First-principles data

gaseous Ni(OH)(dmamp)⁻ (anion of: (1-dimethylamino-2-methyl-2-propoxo)(hydroxo)nickel) was studied in ωB97M-V//ωB97X-D3(BJ), where its ground-state spin multiplicity equals 2.

Within r²SCAN-D4//ωB97X-D3(BJ), the reactant complex (RC) for the abstraction Hf(CH₃O)₄(g) + O(g) → Hf(CH₃O)₃(HCHO)(g) + OH(g) (in the S = 1 spin state) (remark: not checked against measurements) is found to have an enthalpy at 298 K relative to the separated reactants of -81.5 kJ/mol.